Computed values

An In atom (bonded to 2 C and O, and to O of the surface) of intact adsorbed InMe2(OiPr) on α-cristobalite SiO2(101) with 4.9 single silanols per nm² (coverage 0.61 per nm²) was studied in HSE06 ΔSCF on r2SCAN+rVV10 geometries (remark: its lab check passed, but had no case like this; its calibration, in a metal, may not carry over; at best metastable, as a reacted form is lower), where its core-level In 3d5/2 binding energy (from the vacuum level of the adsorbate-free surface, calibrated to one measured line) equals 450.62 eV. A surface In atom (bonded to 5 O, and to Cl of the adsorbate; 0.9 Å below the adsorbate-free surface's top heavy atom; one of 2 alike) beside reacted HCl (split into Cl (on In) and H (on O)) on (111)-oriented bixbyite In₂O₃ with a bare surface (surface concentration Γ = 0.56 nm⁻²) was studied in PBEsol ΔSCF on r2SCAN+rVV10 geometries (remark: its lab check passed, but had no case like this; its calibration, in a metal, may not carry over; other products may be lower), where its core-level In 3d5/2 binding energy (from the vacuum level of the adsorbate-free surface, calibrated to one measured line) equals 449.53 eV. A surface In atom (bonded to 3 As, and to Cl of the adsorbate; 0.5 Å below the adsorbate-free surface's top heavy atom) beside intact adsorbed HfCl4 on clean In₀.₅Ga₀.₅As(110) (surface concentration Γ = 0.69 nm⁻²) was studied in PBEsol ΔSCF on r2SCAN+rVV10 geometries (remark: its lab check passed, but had no case like this; the alloy is an ordered stand-in; its calibration, in a metal, may not carry over), where its core-level In 3d5/2 binding energy (from the vacuum level of the adsorbate-free surface, calibrated to one measured line) equals 449.13 eV. An In atom (in C2H6InO; bonded to O and C, and to 2 O of the surface) of the adsorbed product of the step O-InEt2* + H2O → O-InEt(OH)* + C2H6 (earlier: InEt3 binds at O-H and loses Et as C2H6) on hydroxyl-terminated wurtzite ZnO(0001) with bridging OH at a surface density of 5.6 nm⁻² (surface concentration Γ = 0.92 nm⁻²) was studied in PBEsol ΔSCF on r2SCAN+rVV10 geometries (remark: its lab check passed, but had no case like this; the slab has an unscreened polarization field; the slab's own field lowers the top's lines by roughly 0.2 eV against the substrate's; its calibration, in a metal, may not carry over; the product may have lower forms), where its core-level In 3d5/2 binding energy (from the vacuum level of the adsorbate-free surface, calibrated to one measured line) equals 447.71 eV.